Computed values

Compound; Space group; Theory; Result
YClBr2; C2/m, #12; r²SCAN+D3(BJ); mean distance from Y to its 6 nearest neighbours 2.744 Å
La3Y3PSb5; P1, #1; r2SCAN; mean distance from Y to its 6 nearest neighbours 3.113 Å
Y2BiCu3O6; C2/m; HSE06; "mean distance from Y to its 6 nearest neighbours 2.281 Å; mean distance from Bi to its 6 nearest neighbours 2.384 Å"